Computed values

| crystal | space group | system | theory | workfunction [eV] |
|---|---|---|---|---|
| MnSb₂ | Pa-3, #205 | (1 1 1) slab, 11.2-Å-thick slab | r2SCAN meta-GGA | 4.6 |
| Ba₃AuAg₃ | C2/m, #12 | (0 0 1) slab, 15.9-Å-thick slab | optB88-vdW | 2.7 |
| LiVSi₂O₆ pyroxene | - | (0 0 1) slab, 7.4-Å-thick slab | DFT (PBEsol) | 4.6 |
| Nb₄Ru₅Ir | P-1, #2 | (1 0 0) slab, 8.9-Å-thick slab | DFT-LDA | 4.2 |